{"compound": "Fe₅CuO₈", "space_group": "R3̄m, No. 166", "method": "GGA-PBE", "remark": "not the ground state; doubtful", "density of states within about 0.4 eV of the Fermi level [states/eV per atom]": 1.005, "spin polarisation near the Fermi level [%]": -2.94}
{"compound": "La₄Mn₃CoSi₄", "space_group": "Pmm2, No. 25", "method": "GGA-PBEsol", "density of states within about 0.4 eV of the Fermi level [states/eV per atom]": 0.912, "spin polarisation near the Fermi level [%]": -38.11, "largest spin moment on one atom [μB]": 1.772}
{"compound": "Ti₅Nb₂N₇", "space_group": "C2/m, No. 12", "system": "C2/m ordering, 38% unlike pairs", "method": "GGA-PBE", "density of states within about 0.4 eV of the Fermi level [states/eV per atom]": 0.439, "energy relative to the C2/m order with 48% unlike pairs [meV/atom]": 0.257}
{"compound": "BaSrGa10", "space_group": "P6/mmm", "method": "GGA-PBEsol", "density of states within about 0.4 eV of the Fermi level [states/eV per atom]": 0.378}
{"compound": "rock-salt InN", "space_group": "Fm3̄m, No. 225", "method": "GGA-PBEsol", "density of states within about 0.4 eV of the Fermi level [states/eV per atom]": 0.029, "shear modulus (Hill average) [GPa]": 104.5, "Young's modulus (Hill average) [GPa]": 262.4, "Poisson's ratio (Hill average)": 0.255, "longitudinal speed of sound in a polycrystal [km/s]": 6.110, "transverse speed of sound in a polycrystal [km/s]": 3.502}
{"compound": "As", "space_group": "Imma, No. 74", "system": "at p = 2 GPa", "method": "LDA", "density of states within about 0.4 eV of the Fermi level [states/eV per atom]": 0.146}
{"compound": "YTiZr₂", "space_group": "P3m1, No. 156", "system": "under biaxial strain of -1.5% in the (0001) plane", "method": "r²SCAN", "density of states within about 0.4 eV of the Fermi level [states/eV per atom]": 1.136}
{"compound": "RhCu", "space_group": "Pmmn", "method": "GGA-PBE", "density of states within about 0.4 eV of the Fermi level [states/eV per atom]": 1.084, "energy relative to the P-6m2 order [meV/atom]": -31.07}